DFT results

Hf5ZrN4 (space group C2/m)
functional: r²SCAN
mean Bader atomic volume of hafnium: 16.1 Å³
mean Bader atomic volume of zirconium: 11.3 Å³
mean Bader atomic volume of nitrogen: 12.0 Å³

Sr2Pd7Al12 (space group P-6)
functional: r²SCAN
ε″ (interband, 3 eV): 14
ε″ (interband, 5 eV): 5.9

Tl3AgU2Se6 (space group C2/m)
functional: r²SCAN+rVV10
volume: 28 Å3/atom

Ni2Pt3Cu3 (space group Immm)
functional: r²SCAN
elastic shear modulus: 68.4 GPa
Young's modulus (Y): 185 GPa
Poisson's coefficient ν: 0.35
crystal density: 14.5 g/cc
bulk modulus (K): 208 GPa
universal elastic anisotropy index: 0.65

K2PdCl2F4 (space group I4/mmm)
functional: r²SCAN
energy above hull (E_hull): 34 meV atom⁻¹
atomization energy per atom: 3.31 eV per atom
crystal density: 3.25 g/cc

BaSn2P2 (space group R-3m)
functional: r²SCAN+rVV10
volume-normalized absorption cross section of a small nanosphere in water (400–700 nm): 7.1 μm²/μm³
volume-normalized absorption cross section of a small nanosphere in water (700–1350 nm): 1.9 μm²/μm³

RhZr3S6 (space group R-3)
functional: r²SCAN
density of states at the Fermi level: 0.31 per eV per atom

LaPtAl (space group Pbcm)
functional: r²SCAN
mean Bader atomic volume of lanthanum: 23.1 Å³
mean Bader atomic volume of platinum: 31.7 Å³
mean Bader atomic volume of aluminum: 11.7 Å³

Tl4U3PuO12 (space group C2/m)
functional: r²SCAN+U
max. atomic-sphere spin moment m_s: 3.58 Bohr magnetons

AgMnTaS4 (space group Imma)
functional: r²SCAN
net magnetization: 0.0 μB per atom

Rh6PtGa (space group C2/m)
functional: r²SCAN
Re ε_r at 633 nm wavelength: -29
dielectric loss factor ε″ at 633 nm wavelength: 32

ZrNbW6 (space group P4/mmm)
functional: r²SCAN
volume: 17 Å3/atom